First-principles data

According to LAK on r2SCAN geometries, an O atom (bonded to 2 In and 1 Ga; 3.90 Å from the defect) (the lower in coupling of 2 such) at interstitial H (charge -1; as H on metal; nearest metals Ga at 1.5 Å, In at 3.0 Å, Ga at 3.2 Å, Ga at 3.4 Å and Ga at 3.5 Å) in a-InGaZnO4 (low density, 4.75 g/cc) (remark: such values missed their lab check; a learned potential made the glass; usually not the lowest form at this charge) has a C_Q (e²qQ/h) of ¹⁷O of -3.70 MHz.
At the r2SCAN on r2SCAN+rVV10 geometries level, one CO2 molecule in a-SiO2 (normal density, bond-switching model) (deepest energy well in a single cell, centered 2.97 Å from the closest atom of the undisturbed matrix, with a closest contact of 2.98 Å between C and O) (remark: not checked against measurements; the glass is a bond-switching model) shows an E(host + dissolved gas) − E(host) − E(free gas) of -0.23 eV.